[PBEsol ΔSCF on r2SCAN+rVV10 geometries] bare amorphous Al2O3, surface O atom (bonded to H and 2 Al; donating an H bond to O; 0.2 Å below the adsorbate-free surface's top heavy atom) beside reacted EtOH (split into C2H5O (on Al) and H (on O)), coverage 0.90 per nm² (remark: one small patch, and a learned potential made the glass; other products may be lower): O 1s BE (vs. E_vac of the adsorbate-free surface, one-point calibration to experiment) = 537.59 eV, O 1s binding energy shift relative to the substrate peak = 0.70 eV
[HSE06 ΔSCF on r2SCAN+rVV10 geometries] α-cristobalite SiO2(101) with 4.9 single silanols per nm², surface O atom (bonded to Si, and to Ge of the adsorbate; 0.3 Å below the adsorbate-free surface's top heavy atom) beside the adsorbed product of the step O-GeH3* + O3 → O-GeH2(OOOH)* (earlier: Ge2H6 binds at O-H and loses GeH3 as GeH4; GeH3 = germyl), coverage 0.61 per nm² (remark: its lab check passed, but had no case like this; the product may have lower forms): O 1s BE (vs. E_vac of the adsorbate-free surface, one-point calibration to experiment) = 537.59 eV, O 1s binding energy shift relative to the substrate peak = -0.36 eV